Calculated properties

Pb₂SrBaO₆ [I-42m] / r2SCAN (remark: doubtful: the cell and its end members may not have kept one structure) / energy of mixing ΔE_mix (reference states: BaPbO₃ and SrPbO₃, both in space group I4/mcm): 2.174 meV/atom